[ωB97M-V/C-PCM//B3LYP-D4] Si–Ge oxidation by HO₂⁻(aq) in SiGe modeled as the Si(GeH₃)₂(OH)-GeH₃ cluster, 3 extra explicit H2O, [etchant] = 1 M, multistep oxidation pathway (remark: this method missed its lab check; ωB97M-V's barriers for Ge and SiGe are far above those from measured etch rates): Gibbs energy barrier at 25 °C (largest rise from the reactants or any minimum reached first) = 34.1 kJ/mol, log10 of the Eyring rate per bond in s⁻¹ (25 °C, 1 mol/L of etchant) = 6.8
[PBE0-D3(BJ)/SMD//B3LYP-D4] In–As bond oxidation in In(OH)₂(H₂O)-AsH₂ (InAs cluster model) by aqueous H₂O₂, 3 extra explicit H2O, [etchant] = 1 M, multistep oxidation pathway (remark: this method missed its lab check; B3LYP-D4 and ωB97M-V disagree, so the saddle may be misplaced; the metal has fewer neighbors than in many solids, so may react far more easily than its film; the metal may hold too few waters; ωB97M-V's barriers on metals are below measured ones): Gibbs energy barrier at 25 °C (largest rise from the reactants or any minimum reached first) = 106.2 kJ/mol, log10 of the Eyring rate per bond in s⁻¹ (25 °C, 1 mol/L of etchant) = -5.8
[PBE0-D3(BJ)/SMD//B3LYP-D4] the aqueous oxidation of the Si-Si bond of Si(SiH3)2(OH)-SiH3 (a cluster model of silicon) by H2O2 with HF, 3 further explicit waters, etchant at 1 mol/L, its parts already together, one-step oxidation (remark: this method missed its lab check): Gibbs energy barrier at 25 °C (largest rise from the reactants or any minimum reached first) = 91.1 kJ/mol, log10 of the Eyring rate per bond in s⁻¹ (25 °C, 1 mol/L of preassociated etchant) = -3.2
[r2SCAN-D4/SMD//B3LYP-D4] aqueous cleavage of the Si-O bond of Si(CH2NH2)(OH)2-OSiH3 (a cluster model of a low-k film or a silane's monolayer) by OH⁻, 3 additional explicit waters, etchant concentration 1 mol/L, associative mechanism, alternative to the lowest-energy path located (remark: this method missed its lab check): Gibbs energy barrier at 25 °C (largest rise from the reactants or any minimum reached first) = 66.5 kJ/mol
[PBE0-D3(BJ)/SMD//B3LYP-D4] HF₂⁻-induced rupture of the Ge–Ge bond in the model germanium cluster GeH₂(GeH₃)-GeH₃ in water with NH₄⁺ present, reactants plus 3 explicit H2O, preformed etchant complex conc. 1 M, direct non-adduct route (remark: this method missed its lab check; ωB97M-V's barriers for Ge and SiGe are far above those from measured etch rates): Gibbs energy barrier at 25 °C (largest rise from the reactants or any minimum reached first) = 158.3 kJ/mol, log10 of the Eyring rate per bond in s⁻¹ (25 °C, 1 mol/L of preassociated etchant) = -14.9
[ωB97M-V/C-PCM//B3LYP-D4] aqueous cleavage of the Si-O bond of Si(CH3)2-O in the ring Si(CH3)2O(SiH2O)2 (a cluster model of a low-k organosilicate) by water, pure water, 3 explicit water molecules added, associative alternative to the lowest pathway identified (remark: this method missed its lab check): Gibbs energy barrier at 25 °C (largest rise from the reactants or any minimum reached first) = 143.7 kJ/mol
[ωB97M-V/SMD//B3LYP-D4] Ga–P oxidation by HO₂⁻(aq) in GaP modeled as the Ga(OH)₂(H₂O)-PH₂ cluster, 3 additional explicit water molecules, 1 M etchant, stepwise oxidation, alternative to the lowest pathway found (remark: this method missed its lab check; probably too high, as this functional overestimates saddles with a long O-O bond; the metal has fewer neighbors than in many solids, so may react far more easily than its film; the metal may hold too few waters; ωB97M-V's barriers on metals are below measured ones): Gibbs energy barrier at 25 °C (largest rise from the reactants or any minimum reached first) = 107.3 kJ/mol
[PBE0-D3(BJ)/SMD//B3LYP-D4] HF₂⁻ attack on a GeH₂(OH)-SiH₃ cluster representing SiGe with Ge–Si bond rupture in aqueous medium, 3 additional explicit waters, etchant concentration 1 mol/L, associative mechanism, alternative to the lowest-energy path located (remark: this method missed its lab check; ωB97M-V's barriers for Ge and SiGe are far above those from measured etch rates): Gibbs energy barrier at 25 °C (largest rise from the reactants or any minimum reached first) = 146.4 kJ/mol
[LC-ωPBE-D3(BJ)/SMD//B3LYP-D4] aqueous oxidation of the Si-H bond of Si(SiH3)3-H (a cluster model of silicon) by H2O2 with F⁻, 3 further explicit waters, etchant at 1 mol/L, its parts already together, a second alternative to the lowest path found, one-step oxidation (remark: this method missed its lab check): Gibbs energy barrier at 25 °C (largest rise from the reactants or any minimum reached first) = 160.1 kJ/mol
[LC-ωPBE-D3(BJ)/SMD//B3LYP-D4] aqueous cleavage of the Si-N bond of SiCl(OH)2-NHSiH3 (a cluster model of nitride with leftover Cl) by HF, associative attack at 1 molar etchant, with 3 more water molecules included explicitly (remark: this method missed its lab check; ωB97M-V's Si-N barriers are far below those from measured etch rates): Gibbs energy barrier at 25 °C (largest rise from the reactants or any minimum reached first) = 44.0 kJ/mol, log10 of the Eyring rate per bond in s⁻¹ (25 °C, 1 mol/L of etchant) = 5.1
[r2SCAN-D4/SMD//B3LYP-D4] aqueous cleavage of the Si-O bond of Si(OSi(OH)3)F2-OSi(OH)3 (a cluster model of SiO2) by H3PO4, 3 additional explicit waters, etchant concentration 1 mol/L, associative mechanism, alternative to the lowest-energy path located (remark: this method missed its lab check): Gibbs energy barrier at 25 °C (largest rise from the reactants or any minimum reached first) = 42.1 kJ/mol
[LC-ωPBE-D3(BJ)/SMD//B3LYP-D4] the aqueous cleavage of the Si-O bond of Si(CH3)(OH)2-OSiH3 (a cluster model of a low-k organosilicate) by HCl, 3 further explicit waters, etchant at 1 mol/L, its parts already together, an alternative to the lowest path found, direct path with no adduct (remark: this method missed its lab check): Gibbs energy barrier at 25 °C (largest rise from the reactants or any minimum reached first) = 92.4 kJ/mol
[DLPNO-CCSD(T)/CBS//B3LYP-D4 plus ωB97M-V/SMD solvation] aqueous Si(SiH₃)F₂-H + H2O reaction (Si-H cleavage, Si cluster model), neat H₂O, associative path, 3 added explicit H₂O (remark: this method missed its lab check): Gibbs energy barrier at 25 °C (largest rise from the reactants or any minimum reached first) = 74.6 kJ/mol, log10 of the Eyring rate per bond in s⁻¹ (25 °C, in pure water) = -0.3
[r2SCAN-D4/SMD//B3LYP-D4] aqueous-phase reaction of the HF₂⁻ anion with the cyclic silicon nitride cluster SiF₂NH(SiH₂NH)₂ that breaks the Si–N bond of SiF₂-NH, associative attack at 1 molar etchant, with 3 more water molecules included explicitly (remark: this method missed its lab check; ωB97M-V's Si-N barriers are far below those from measured etch rates): Gibbs energy barrier at 25 °C (largest rise from the reactants or any minimum reached first) = 54.5 kJ/mol, log10 of the Eyring rate per bond in s⁻¹ (25 °C, 1 mol/L of etchant) = 3.2
[r2SCAN-D4/SMD//B3LYP-D4] the aqueous cleavage of the In-P bond of In(OH)2(H2O)-PH2 (a cluster model of InP) by water, 2 further explicit waters, in pure water, hydrolysis (remark: this method missed its lab check; the metal has fewer neighbors than in many solids, so may react far more easily than its film; the metal may hold too few waters; ωB97M-V's barriers on metals are below measured ones): Gibbs energy barrier at 25 °C (largest rise from the reactants or any minimum reached first) = 79.4 kJ/mol, log10 of the Eyring rate per bond in s⁻¹ (25 °C, in pure water) = -1.1
[r2SCAN-D4/SMD//B3LYP-D4] aqueous cleavage of the In-O bond of In(OH)2(H2O)-OZn(OH)(H2O)2 (a cluster model of an oxide of In, Ga, Zn or Sn, such as IGZO or ITO) by acid hydrolysis with H3O⁺, hydrolysis in 1 M etchant with 3 extra explicit solvent waters (remark: this method missed its lab check; the metal has fewer neighbors than in many solids, so may react far more easily than its film; the metal may hold too few waters; ωB97M-V's barriers on metals are below measured ones; forms with a further bridge, which can be much lower, were left out): Gibbs energy barrier at 25 °C (largest rise from the reactants or any minimum reached first) = 45.5 kJ/mol, log10 of the Eyring rate per bond in s⁻¹ (25 °C, 1 mol/L of etchant) = 4.8